First-principles data

We ran HSEsol on W2MoSi6 [C222] (+1.5% biaxial strain in the (001) plane) and found that its calculated smallest valence-to-conduction band gap at the same k-point is 0.848 eV.
When hafnium zirconium titanium nitride (HfZrTiN3) [Imm2] ((001) in-plane biaxial strain of +0.75%) is calculated with rev-vdW-DF2, the volume per atom is 11.3 Å3/atom.
When MnO2 (pyrolusite, P42/mnm) is measured, the band gap is 0.25 eV. We ran rSCAN on MnO2 [Pa-3] (no spin) and found that its calculated E_g is 0.00 eV.
As measured, unstrained NaOH (Cmcm) has a density of 2.03 g/cm³. We ran PBE on monoclinic NaOH [P21/m] (-1% uniaxial strain along [100]) and found that its cell length a is 3.402 Å, its b is 3.428 Å, its lattice constant c is 5.990 Å, its calculated density is 1.981 g/cm^3, its ⟨d_NN⟩ is 1.427 Å and its shortest bond length from Na to its first coordination sphere is 2.335 Å.
When yttrium protactinium oxide (YPaO4) [I4_1/amd] is calculated with MACE-MPA-0+D3(BJ) (machine-learned potential), the volume per atom is 12.9 Å3/atom.
We ran PBEsol on a two-dimensional (2D) nanosheet of Cd2SSe (remark: doubtful) and found that its IP is 4.91 eV.
When Ti2SSeTe2 [P3m1] is calculated with PBE (remark: doubtful: it includes the strain energy of another functional's geometry), the E_form is -0.94 eV/atom.
When Ti3Ta5C4 [P3m1] is calculated with PBE, the E_form is -0.55 eV/atom.